- OsAl [Pm-3m, no. 221], substrate-free layer, 2.33 nm thick, parallel to the (110) plane, 11-atomic-layer film with current flowing along [001] at 300 K: r²SCAN (remark: not checked against measurements) G_ball/W 34.8 G₀/nm, area-normalized ballistic conductance 1.16 ×10¹⁵ S/m², area-normalized ballistic conductance relative to bulk 0.920, conductivity relative to bulk at the same constant relaxation time 0.750
- CuAl2 [I4/mcm], free-standing 0.75 nm thick (101) film, 12 atomic layers, both faces Al-terminated and cut 0.34 Å above the next Cu layer, with 4.3 F atoms/nm² adsorbed in an ordered layer on the top face, 300 K, current along [010]: PBEsol on rescaled r2SCAN geometries (remark: not checked against measurements) G_ball/W 6.32 G₀/nm, area-normalized ballistic conductance 0.652 ×10¹⁵ S/m², area-normalized ballistic conductance relative to bulk 0.683, conductivity relative to bulk at the same constant relaxation time 0.338, ballistic conductance normalized to the clean-film value in the same crystallographic direction 0.947
- HfN [Fm-3m, no. 225], substrate-free layer, 0.48 nm thick, parallel to the (110) plane, 3-atomic-layer film with current flowing along [001] at 300 K: RPBE on rescaled r2SCAN geometries (remark: not checked against measurements) G_ball/W (ΔEF = -0.2 eV) 2.73 G₀/nm, G_ball/W (ΔEF = -0.1 eV) 2.99 G₀/nm, G_ball/W (ΔEF = +0.1 eV) 3.76 G₀/nm, G_ball/W (ΔEF = +0.2 eV) 3.88 G₀/nm
- Rh [Fm-3m], free-standing 1.14 nm thick (100) film, 6 atomic layers, with 6.9 Cl atoms/nm² adsorbed in an ordered layer on the top face, 300 K, current along [001]: RPBE on rescaled r2SCAN geometries (remark: not checked against measurements; functionals differ widely on its moments) G_ball/W (ΔEF = -0.2 eV) 21.0 G₀/nm, G_ball/W (ΔEF = -0.1 eV) 19.9 G₀/nm, G_ball/W (ΔEF = +0.1 eV) 21.9 G₀/nm, G_ball/W (ΔEF = +0.2 eV) 20.9 G₀/nm
- W2N [I41/amd, no. 141], substrate-free layer, 0.79 nm thick, parallel to the (001) plane, 12 atomic planes thick, symmetric W-terminated slab cut 0.14 Å above the nearest underlying N layer, at 300 K, I ∥ the better-conducting in-plane <100> axis: RPBE on rescaled r2SCAN geometries (remark: not checked against measurements) G_ball/W (ΔEF = -0.2 eV) 8.16 G₀/nm, G_ball/W (ΔEF = -0.1 eV) 8.45 G₀/nm, G_ball/W (ΔEF = +0.1 eV) 7.60 G₀/nm, G_ball/W (ΔEF = +0.2 eV) 7.54 G₀/nm
- Mo3Si [Pm-3n, no. 223], substrate-free layer, 0.18 nm thick, parallel to the (100) plane, thickness 1 atomic layer, Mo/Si-terminated on both sides, T = 300 K, transport along the less conducting of the in-plane <100> axes: PBEsol + non-self-consistent spin-orbit coupling on rescaled r2SCAN geometries (remark: not checked against measurements; partly reconstructed from the ideal cut; functionals differ widely on its moments; very sensitive to the Fermi level) G_ball/W (ΔEF = -0.2 eV) 1.59 G₀/nm, G_ball/W (ΔEF = -0.1 eV) 1.01 G₀/nm, G_ball/W (ΔEF = +0.1 eV) 2.14 G₀/nm, G_ball/W (ΔEF = +0.2 eV) 2.74 G₀/nm
- Nb [Im-3m, no. 229], substrate-free layer, 0.7 nm thick, parallel to the (110) plane, thickness: 3 atomic layers, top-side adsorbate: ordered N at 6.4 atoms/nm², temperature: 300 K, transport direction: [001]: PBEsol on rescaled r2SCAN geometries (remark: not checked against measurements) G_ball/W (ΔEF = -0.2 eV) 10.9 G₀/nm, G_ball/W (ΔEF = -0.1 eV) 11.0 G₀/nm, G_ball/W (ΔEF = +0.1 eV) 10.1 G₀/nm, G_ball/W (ΔEF = +0.2 eV) 10.8 G₀/nm
- Ni2Al3 [P-3m1, no. 164], substrate-free layer, 0.4 nm thick, parallel to the (11-20) plane, 2-atomic-layer film with current flowing along [0001] at 300 K: r²SCAN (remark: not checked against measurements) G_ball/W 5.26 G₀/nm, area-normalized ballistic conductance 1.02 ×10¹⁵ S/m², area-normalized ballistic conductance relative to bulk 2.38, conductivity relative to bulk at the same constant relaxation time 1.72